[r2SCAN+rVV10] BaCaMgSbP in Cmc21, no. 36, self-trapped hole (STH) (remark: no self-trapped carrier was found): self-trapping energy = 0.00 eV
[DFT-r2SCAN] Cd3ZnO4 in Pmn21, no. 31, self-trapped hole (STH) (remark: no self-trapped carrier was found): self-trapping energy = 0.00 eV
[r2SCAN+rVV10] AlICl6 in P21, self-trapped electron: self-trapping energy = 1.33 eV, energy level below the conduction band minimum = 2.48 eV, energy cost of the lattice distortion = 1.15 eV
[DFT-r2SCAN] Mg2SiO4 in P-3m1, no. 164, self-trapped hole (STH): self-trapping energy = 0.86 eV, energy level above the valence band maximum = 2.42 eV, energy cost of the lattice distortion = 1.56 eV
[DFT-r2SCAN] Li2SrGeS4 in I-42m, no. 121, self-localized electron (remark: no self-trapped carrier was found): self-trapping energy = 0.00 eV
[DFT-r2SCAN] Nb2O5 in P1, no. 1, self-localized electron (remark: no self-trapped carrier was found): self-trapping energy = 0.00 eV
[DFT-r2SCAN] YInO3 in P63cm, no. 185, self-trapped hole (STH): self-trapping energy = 0.37 eV, energy level above the valence band maximum = 1.29 eV, energy cost of the lattice distortion = 0.92 eV, hopping barrier = 0.22 eV
[DFT-r2SCAN] Mg6ZrO8 in Fm-3m, no. 225, self-trapped hole (STH) (remark: The perfect crystal gains by a distortion that a defect or a carrier set off in another calculation, so it is probably unstable at 0 K, and these numbers are for the undistorted form): self-trapping energy = 0.58 eV, energy level above the valence band maximum = 1.38 eV, energy cost of the lattice distortion = 0.80 eV
[r2SCAN+rVV10] MgCdSn2As4 in I-4, no. 82, self-trapped hole (STH) (remark: no self-trapped carrier was found): self-trapping energy = 0.00 eV
[DFT-r2SCAN] α-AlF3, self-localized electron (remark: no self-trapped carrier was found): self-trapping energy = 0.00 eV
[DFT-r2SCAN] Ba4PtTi2O10 in Cmce, no. 64, self-trapped hole (STH): self-trapping energy = 0.55 eV, energy level above the valence band maximum = 1.28 eV, energy cost of the lattice distortion = 0.73 eV
[DFT-r2SCAN] BaSr2GaO4F in I4/mcm, no. 140, self-localized electron: self-trapping energy = 0.29 eV, energy level below the conduction band minimum = 2.23 eV, energy cost of the lattice distortion = 1.94 eV, hopping barrier = 0.29 eV
[DFT-r2SCAN] Al2Si2O7 in C2/m, self-trapped electron (remark: The perfect crystal gains by a distortion that a defect or a carrier set off in another calculation, so it is probably unstable at 0 K, and these numbers are for the undistorted form): self-trapping energy = 0.16 eV, energy level below the conduction band minimum = 3.61 eV, energy cost of the lattice distortion = 3.45 eV
[DFT-r2SCAN] WSb2O6 in P-1, no. 2, self-localized electron (remark: no self-trapped carrier was found): self-trapping energy = 0.00 eV
[r2SCAN+rVV10] C15H15NO8 in P-1, no. 2, self-localized electron: self-trapping energy = 0.28 eV, energy level below the conduction band minimum = 0.62 eV, energy cost of the lattice distortion = 0.34 eV
[r2SCAN+rVV10] SrLaAgSe2S in Cmcm, no. 63, self-trapped hole (STH) (remark: no self-trapped carrier was found): self-trapping energy = 0.00 eV
[DFT-r2SCAN] K6Si2O7 in P21/c, no. 14, self-localized electron (remark: no self-trapped carrier was found): self-trapping energy = 0.00 eV
[DFT-r2SCAN] Ca3In2Si3O12 in Ia-3d, no. 230, self-trapped hole (STH): self-trapping energy = 0.88 eV, energy level above the valence band maximum = 2.52 eV, energy cost of the lattice distortion = 1.64 eV
[DFT-r2SCAN] Zn2Ge2AsP3 in C2, self-trapped electron (remark: no self-trapped carrier was found): self-trapping energy = 0.00 eV
[DFT-r2SCAN] Bi2MgO4 in C2/m, no. 12, self-localized electron (remark: no self-trapped carrier was found): self-trapping energy = 0.00 eV
[DFT-r2SCAN] rhombohedral perovskite BiAlO3, self-localized electron (remark: no self-trapped carrier was found): self-trapping energy = 0.00 eV
[DFT-r2SCAN] Ca2Ti3O8 in C2/m, self-trapped hole: self-trapping energy = 0.71 eV, energy level above the valence band maximum = 2.05 eV, energy cost of the lattice distortion = 1.34 eV
[DFT-r2SCAN] PrInO3 perovskite, self-localized electron (remark: no self-trapped carrier was found): self-trapping energy = 0.00 eV
[DFT-r2SCAN] Zn3InGaO6 in R3m, self-trapped hole (remark: no self-trapped carrier was found): self-trapping energy = 0.00 eV
[DFT-r2SCAN] VRuAs in F-43m, no. 216, self-localized electron (remark: no self-trapped carrier was found): self-trapping energy = 0.00 eV
[r2SCAN+rVV10] Cd3ZnTe4 in P-43m, no. 215, self-localized electron (remark: no self-trapped carrier was found): self-trapping energy = 0.00 eV
[DFT-r2SCAN] Ba2VN3 in Cmce, no. 64, self-trapped hole (STH) (remark: no self-trapped carrier was found): self-trapping energy = 0.00 eV
[DFT-r2SCAN] BaAu2P4 in Fddd, self-trapped electron (remark: no self-trapped carrier was found): self-trapping energy = 0.00 eV
[r2SCAN+rVV10] BiSb3Te6 in Cm, no. 8, self-localized electron (remark: no self-trapped carrier was found): self-trapping energy = 0.00 eV
[r2SCAN+rVV10] BaAsSe3 in P21/c, self-trapped electron (remark: the carrier may be free): self-trapping energy = 0.18 eV, energy level below the conduction band minimum = 0.59 eV, energy cost of the lattice distortion = 0.41 eV
[DFT-r2SCAN] Ca2Hf7O16 in R-3, no. 148, self-localized electron (remark: the carrier may be free): self-trapping energy = 1.08 eV, energy level below the conduction band minimum = 2.28 eV, energy cost of the lattice distortion = 1.20 eV
[DFT-r2SCAN] SbO(AsO4) in P212121, no. 19, self-trapped hole (STH): self-trapping energy = 0.86 eV, energy level above the valence band maximum = 2.06 eV, energy cost of the lattice distortion = 1.20 eV